Calculations on interstitial Na in BN [F-43m] with DFT-r2SCAN yield a minimum Na–B interatomic distance in charge state +1 of 1.78 Å and a minimum Na–B interatomic distance in charge state 0 of 1.79 Å.